When Co3Cu in P-6m2, no. 187 is calculated with r2SCAN meta-GGA, the magnetic moment is 1.34 μB per atom.

We ran HSE12s on Mg5Zn in Pmmm and found that its DOS near EF (about ±0.4 eV) is 0.347 states/eV per atom.

We ran rVV10 on neutral V_Cu in Cu2TeBr6 in R-3, no. 148 (36-atom supercell) and found that its computed widest DOS gap near the Fermi level EF is 1.191 eV and its computed energy gap between occupied and unoccupied states is 0.000 eV.

We ran r2SCAN meta-GGA on neutral Zr_Zn (site 1 of 2) in HfZr12Zn3 in P4/mmm, no. 123 (32-atom supercell) and found that its maximum change in position of a host atom is 0.076 angstrom.

We ran HSE12 on the ordered InSe0.5S0.5(110) surface in Pmn21, no. 31 (11.4-Å-thick slab) and found that its computed minimum direct energy gap is 1.554 eV.

When the (110) surface of Heusler NbCo2Al in Fm-3m (8.3 Å film) is calculated with DFT-LDA, the DOS near EF (about ±0.2 eV) is 0.942 states/eV per atom and the maximum spin magnetic moment on a single atom is 0.000 μB.

When S_O (4-fold site) in K2Al2O3F2 in C2/m, no. 12 (1/12 substitution) is calculated with HSE06 hybrid DFT, the ΔE_sub is 2.96 eV.

When Cd_Al (site 3 of 3) in HfNi4Al3 in P4/mmm, no. 123 (1/12 substitution) is calculated with r2SCAN meta-GGA, the unit-cell edge length a is 4.198 angstrom, the lattice constant c is 5.924 angstrom, the mean distance between the dopant and its 8 nearest neighbours is 2.639 angstrom and the volume change per atom is 1.486 %.

We ran vdW-DF-C09 on the (001) surface of LaIrAl2 in Cmcm (11.0 Å film) and found that its DOS near EF (about ±0.2 eV) is 0.596 states/eV per atom.

When the Mn2FeGa(110) surface in F-43m, no. 216 (4.0-Å-thick slab) is calculated with PBEsol+SOC, the work function Φ is 4.61 eV.

When the BaMg2Si2(100) surface in I4/mmm, no. 139 (11.5-Å-thick slab) is calculated with r2SCAN meta-GGA, the surface energy σ is 0.98 J m-2.

When K_La (site 1 of 2) in La6Sb5Se in C2/m, no. 12 (1/18 substitution) is calculated with HSE06 hybrid DFT, the DOS near EF (about ±0.4 eV) is 0.129 states/eV per atom.

When Te_Bi (site 1 of 2) in CaBiO3 in R3, no. 146 (1/6 substitution) is calculated with r2SCAN meta-GGA, the net spin magnetization integrated over the cell is 1 μB and the maximum spin magnetic moment on a single atom is 0.186 μB.

When Sn_Ge in A15 Cr3Ge (1/8 substitution) is calculated with SCAN+rVV10, the DOS near EF (about ±0.4 eV) is 0.747 states/eV per atom.

When MgCd2SeTe2 in C2, no. 5 is calculated with DFT (PBEsol), the unit-cell edge length a is 7.511 angstrom, the lattice parameter b is 4.453 angstrom and the lattice constant c is 10.12 angstrom.

We ran DFT (PBEsol) on Hf4Zr2VSb2 in Amm2, no. 38 and found that its enthalpy of formation is -0.38 eV/atom.

When Bi_Ta (site 4 of 4) in a sheet of Ta4WSe10 (1/8 substitution) is calculated with r2SCAN+SOC, the work function Φ is 5.46 eV.

We ran DFT-LDA on the BaSnS3(001) surface in Pnma, no. 62 (21.8-Å-thick slab) and found that its ionization potential (IP) is 4.63 eV.

When Hf_Zr (site 1 of 2) in Zr2Ti3NbN6 in P3m1, no. 156 (1/8 substitution) is calculated with r2SCAN+SOC, the ΔE_sub is 0.03 eV.

We ran r2SCAN+rVV10 on the NiCu8(001) surface in I4/mmm, no. 139 (5.3-Å-thick slab) and found that its surface energy σ is 2.15 J m-2.

When the (010) surface of Si3Ge2Sn in Cm (8.0 Å film, hydrogen-capped) is calculated with BLYP (remark: doubtful: it includes the strain energy of another functional's geometry), the surface formation energy with respect to the bulk and H2 molecules is 0.116 J m-2.

When the Pt4PdZn5(101) surface in P4/mmm, no. 123 (11.2-Å-thick slab) is calculated with MVS, the work function Φ is 4.12 eV.

When NiBF5 in C2/c, no. 15 is calculated with HSE06 hybrid DFT, the net spin magnetization integrated over the cell is 8 μB and the maximum spin magnetic moment on a single atom is 1.800 μB.

We ran PET-MAD-S 1.6 (machine-learned potential) on neutral Cu_Si in SrCuGaSi2 in I-4m2, no. 119 (25-atom supercell, referenced to the pure elements) and found that its energy of formation is -0.11 eV.

When the Mg2Rh3In(010) surface in Cmmm, no. 65 (13.2-Å-thick slab) is calculated with r2SCAN meta-GGA, the average nearest-neighbour interatomic distance is 2.688 angstrom, the extent of the slab's atomic coordinates along the surface normal is 11.21 angstrom and the smallest interatomic separation is 2.669 angstrom.

When IrRh4Cu2 in Imm2, no. 44 is calculated with r2SCAN meta-GGA, the computed energy gap is 0.00 eV.

We ran DFT (PBEsol) on the Ag4CuIn(11-20) surface in P3m1, no. 156 (7.3-Å-thick slab) and found that its work function Φ is 4.27 eV.

We ran r2SCAN meta-GGA on Ni_Au in CuAuO2 in I4122, no. 98 (1/8 substitution) and found that its unit-cell edge length a is 4.347 angstrom, its lattice constant c is 10.55 angstrom, its mean distance between the dopant and its 4 nearest neighbours is 1.885 angstrom and its volume change per atom is -2.537 %.

When NiAgAl2 in Fm-3m, no. 225 is calculated with GAM, the DOS near EF (about ±0.4 eV) is 0.278 states/eV per atom and the NiAl–AgAl mixing energy (Pm-3m endmembers as reference) is 52.68 meV/atom.

When GdCuO3 in R-3c, no. 167 is calculated with r2SCAN meta-GGA, the maximum spin magnetic moment on a single atom is 6.928 μB.

We ran DFT (PBEsol) on the K2Hg2AsSb(11-20) surface in P3m1, no. 156 (7.0-Å-thick slab) and found that its computed minimum direct energy gap is 0.244 eV.

We ran DFT-LDA on the (110) surface of Ca4ZnAl in P4/mmm (10.4 Å film) (remark: doubtful: it includes the strain energy of another functional's geometry) and found that its surface energy σ is 0.69 J m-2.